At the HSE level, Ba2HoSbO6 (space group Fm-3m) (remark: 4f levels left out) shows a theoretical minimum direct band gap of 5.61 eV.

Experimentally, Al0.5In0.5N (alloy, wurtzite, P63mc) has an optical gap of 2.56 eV (film, sputtered on sapphire, degenerate n-type 10^20-10^21 cm-3, Burstein-Moss shifted). At the HSE level, InAlN2 (space group Pmc21) shows a theoretical minimum direct band gap of 2.54 eV.